First-principles data

Crystal, Symmetry, Case, Method, E_surf [J m⁻²]
MoVN2, No. 187, "(11-20) slab, film 7.1 angstroms in thickness", PET-OMAD-S (machine-learned potential), 2.20